compound	case	theory	remark	initial-state O 1s binding-energy shift (relative to its element's mean in the defect-free film) [eV]	initial-state O 1s binding-energy shift (relative to the same atom without the defect) [eV]
InGaZnO4 in the amorphous state	O atom (bonded to 1 In, 1 Ga and 2 Zn; 2.79 Å from the defect) at an O vacancy (charge 0; the missing O was bonded to 2 In and 2 Ga; nearest metals In at 1.6 Å, Ga at 2.0 Å, Ga at 2.4 Å, In at 2.6 Å and Zn at 2.9 Å)	r²SCAN	not checked against measurements; a learned potential made the glass; with the core hole its sign may differ	-0.47	0.26